an ordered Ga$_{0.4}$Al$_{0.6}$P$_{0.2}$As$_{0.8}$(100) slab in #119 (film thickness 8.0 Å) was studied in DFT-PBE, where its ionization potential (IP) equals 5.11 eV.

Within DFT-PBE, the neutral point defect Pd$_{Si}$ (site 9 of 10) in TiCoPd$_3$Si$_{10}$ in #8 (simulation box of 45 atoms) is found to have an average outward movement of the atoms coordinating the defect site of 0.062 Å and a displacement d$_{max}$ of the most displaced host atom of 0.259 Å.